Calculated properties

Y2Al3BN6 (P3m1) was studied in hybrid DFT (HSE06), where its calculated minimum direct band gap equals 2.970 eV.
Within GLLB-SC, an atomically thin sheet of GeS (in the GeSe lattice) is found to have a calculated minimum direct band gap of 2.657 eV.
GeSi3 (P-4m2) (-1.5% biaxial strain in the (001) plane) was studied in DFT (PBE), where its calculated minimum direct band gap equals 0.710 eV.
monoclinic Ca₂Mg₄SbBi₃ (Cm) was studied in HSE06@PBE, where its calculated minimum direct band gap equals 1.290 eV.